Computed values

HSE gives a complex of substitutional N on the O site and substitutional Al on the Zn site in InGaZnO4 (P2/m) (Ga and Zn ordered in rows, charge +1, spin 1/2, on the O site with 2 Ga and 2 Zn at a mean 2.03 Å, about Cs symmetry, nucleus: Zn with 4 O at 1.93 to 2.03 Å, 2.55 Å from the atom with the most spin) (remark: the isotropic part lacks core polarization) a ⁶⁷Zn isotropic hyperfine interaction A_iso of -15.7 MHz and a Zn-67 anisotropic HFCC A_dip (A∥ = A_iso + 2A_dip) of 2.05 MHz.
HSE predicts that a complex of a vacancy on the Zn sublattice and substitutional Cu on the Zn site in wurtzite ZnO (P63mc) (charge -2, spin 1/2, about Cs symmetry, nucleus: Zn with 4 O at 1.95 to 1.98 Å, 3.23 Å from the atom with the most spin, mean of 2 alike) (remark: the isotropic part lacks core polarization) has a ⁶⁷Zn isotropic hyperfine interaction A_iso of -1.04 MHz and a Zn-67 anisotropic HFCC A_dip (A∥ = A_iso + 2A_dip) of 0.08 MHz.